Simulation summary

MgYGaGe₂ (space group P3m1) was studied in MS-B86bl, where its volume equals 22.0 Å³/atom.
Na₄RaP₂ (space group R-3m) was studied in PET-MAD-S 1.6+D3(BJ) (machine-learned potential), where its energy of formation equals -0.65 eV/atom.